First-principles data

## an extra P atom in amorphous Ta2N, relaxed from the largest voids, mean over sites
RPBE on r2SCAN geometries results
remark: not checked against measurements; a learned potential made the glass; the glass settled further at some sites
E_sol (ref. bulk P): -1.71 eV

## Si40C44H60 model of a-SiC:H at 42 at% H, one Ar atom, deepest energy well in a single cell, centered 2.26 Å from the closest atom of the undisturbed matrix, with a closest contact of 2.44 Å between Ar and H
r2SCAN on r2SCAN+rVV10 geometries results
remark: not checked against measurements; the glass is a bond-switching model
E_sol (vs. free gas, < 0 if bound): 0.29 eV